Calculated properties

regular Hf atom (as a self-trapping site) near the interface of amorphous HfO2 on amorphous SiO2, 5-coordinated site (all O) in amorphous HfO₂, 0.9 Å away from interface 2 | HISS (remark: one site in one model; shallow levels aren't counted) | only stable charge state within the gap of amorphous HfO₂ 0.00 e